Computed values

Task: estimate the MVS result for the (110) surface of FeCo2Pt in P4mm (7.4 Å film).
Answer: magnetic moment 1.81 μB/atom

In the lab, FeNi3 (Pm-3m) shows a saturation moment per atom of 1.22 μB (single crystal, 300 K, atomically ordered, volume magnetization).
Q: What does HSE give for L12 FeNi3 in Pm-3m?
A: The magnetic moment is 1.51 μB/atom.

Task: estimate the HSE12s result for a (110)-oriented surface of SnRuVTi in F-43m (11.1 Å thick film).
Answer: magnetic moment 0.75 μB/atom

Task: estimate the GGA-PBEsol result for a (100)-oriented surface of iron(III) arsenate (FeAsO4) in Pmn21 (8.7 Å thick film) (remark: not the ground state).
Answer: magnetic moment 0.83 μB/atom

Task: estimate the HSE result for a (100) film of IrNi4 (about 8 Å thick ({310} on the underlying cubic axes), with Fe for the outermost Ni).
Answer: magnetic moment 1.25 μB/atom

Task: estimate the HSE result for a (11-20)-oriented surface of PtFe5 in R-3m (3.9 Å thick film) (remark: not the ground state).
Answer: magnetic moment 2.79 μB/atom

Q: What does HSE give for a (010)-oriented surface of PdMn2Sc3Ge3 in Amm2 (22.5 Å thick film) (remark: not the ground state)?
A: The magnetic moment is 0.91 μB/atom.

Q: What does PBEsol+U give for a (11-20)-oriented surface of CuAgF6 in R-3 (10.5 Å thick film)?
A: The magnetic moment is 0.00 μB/atom.